Simulation summary

Q: What does PBEsol give for a neutral P vacancy (site 3 of 7) in GaAl6P7 in Cm (42-atom cell, from the pure elements)?
A: The formation enthalpy is 3.88 eV.

Task: estimate the PBEsol result for a neutral chlorine-site vacancy (VCl) (site 3 of 4) in Cs2SbCl6 in I41/amd (36-atom supercell, referenced to the pure elements).
Answer: formation enthalpy 1.01 eV

Q: What does LDA give for a neutral phosphorus-site vacancy (VP) (next to 1 Al and 3 Ga) in Al2InGa3N3P3 in P31m (36-atom supercell, referenced to the pure elements)?
A: The formation enthalpy is 1.34 eV.

Q: What does MACE-MPA-0 (machine-learned potential) give for a neutral Sc vacancy in ScAlN2 in P-4m2 (32-atom cell, from the pure elements)?
A: The formation enthalpy is 7.60 eV.

Task: estimate the revTPSS result for a neutral gallium-on-indium antisite defect (GaIn) in In3AlGa2N6 in P31m (36-atom supercell, referenced to the pure elements) (remark: doubtful: it includes the strain energy of another functional's geometry).
Answer: formation enthalpy -1.85 eV

Q: What does PBEsol give for a neutral Al-on-Mo antisite (next to 12 Al) in Mo2CuAl5 in P4/mmm (32-atom cell, from the pure elements) (remark: doubtful: it includes the strain energy of another functional's geometry)?
A: The formation enthalpy is 1.89 eV.

Task: estimate the MACE-MPA-0 (machine-learned potential) result for a neutral nitrogen-site vacancy (VN) (site 6 of 8) in ordered Ge0.5Si2.5N4 in Pm (28-atom supercell, referenced to the pure elements).
Answer: formation enthalpy 4.73 eV

Q: What does PBEsol give for a neutral carbon-on-nitrogen antisite defect (CN) in Nb3CN2 in P-6m2 (24-atom supercell, referenced to the pure elements)?
A: The formation enthalpy is 2.32 eV.

Task: estimate the PBE result for a neutral Li interstitial in Ge11Si in P1 (36-atom cell, Si-rich) (remark: doubtful: it includes the strain energy of another functional's geometry).
Answer: formation enthalpy 0.32 eV

Q: What does PBE+D3(BJ) give for neutral interstitial gallium (Ga_i) in ordered GaSe0.75S0.25 in P3m1 (32-atom supercell, referenced to the pure elements) (remark: doubtful)?
A: The formation enthalpy is 1.46 eV.

Q: What does PBE give for neutral interstitial fluorine (F_i) in ordered Ge0.3Si0.7 in Cm (30-atom host supercell, Si-rich regime)?
A: The formation enthalpy is -1.41 eV.

Task: estimate the PBEsol result for a neutral nitrogen-site vacancy (VN) in YInN2 in R-3m (28-atom supercell, referenced to the pure elements).
Answer: formation enthalpy 3.01 eV